Simulation summary

- C24H44Cu2O10 (P-1): r2SCAN+rVV10 elastic constant C44 5.7 GPa, elastic constant C55 4.9 GPa, elastic constant C66 4.9 GPa, elastic constant C14 0.1 GPa, elastic constant C15 -0.4 GPa, elastic constant C16 0.9 GPa
- orthorhombic CsZn2HP2O8 (Cmce): r2SCAN meta-GGA elastic constant C11 63.2 GPa, elastic constant C12 33.0 GPa, elastic constant C13 23.5 GPa, elastic constant C22 90.3 GPa, elastic constant C23 30.8 GPa, elastic constant C33 65.9 GPa
- kravtsovite (PdAg2S): r2SCAN meta-GGA elastic constant C11 142 GPa, elastic constant C12 94.3 GPa, elastic constant C13 62.9 GPa, elastic constant C22 128 GPa, elastic constant C23 73.7 GPa, elastic constant C33 82.2 GPa
- trigonal TiMnGaC (P-3m1): r2SCAN meta-GGA elastic constant C11 303 GPa, elastic constant C12 70.9 GPa, elastic constant C13 78.0 GPa, elastic constant C33 289 GPa, elastic constant C44 115 GPa, elastic constant C14 -7.6 GPa
- hexagonal CsHoS2 (P63/mmc): r2SCAN+rVV10 elastic constant C11 87.5 GPa, elastic constant C12 29.3 GPa, elastic constant C13 27.2 GPa, elastic constant C33 97.3 GPa, elastic constant C44 27.5 GPa
- cubic LiRhO2 (Fd-3m): r2SCAN meta-GGA elastic constant C11 175 GPa, elastic constant C12 112 GPa, elastic constant C44 70.4 GPa
- RhInGa (Pnma): r2SCAN meta-GGA elastic constant C44 79.7 GPa, elastic constant C55 52.0 GPa, elastic constant C66 87.8 GPa
- K4W2O6S2·3H2O (C2/c): r2SCAN meta-GGA elastic constant C44 11.8 GPa, elastic constant C55 8.3 GPa, elastic constant C66 6.9 GPa, elastic constant C15 3.4 GPa, elastic constant C25 -0.1 GPa, elastic constant C35 -0.5 GPa
- Sc2Mg2Pd (I4/mmm): r2SCAN meta-GGA elastic constant C11 114 GPa, elastic constant C12 40.2 GPa, elastic constant C13 45.6 GPa, elastic constant C33 75.0 GPa, elastic constant C44 49.9 GPa, elastic constant C66 32.4 GPa
- monoclinic Ba2PtAg (P21/m): r2SCAN meta-GGA elastic constant C44 18.0 GPa, elastic constant C55 14.0 GPa, elastic constant C66 19.3 GPa, elastic constant C15 -0.8 GPa, elastic constant C25 -1.3 GPa, elastic constant C35 -1.5 GPa
- Mn7Al12 (P-1): r2SCAN meta-GGA elastic constant C24 -5.4 GPa, elastic constant C25 5.7 GPa, elastic constant C26 4.1 GPa, elastic constant C34 -1.1 GPa, elastic constant C35 2.1 GPa, elastic constant C36 3.6 GPa
- ScRhSn (P-62m): r2SCAN meta-GGA elastic constant C11 209 GPa, elastic constant C12 111 GPa, elastic constant C13 108 GPa, elastic constant C33 123 GPa, elastic constant C44 64.7 GPa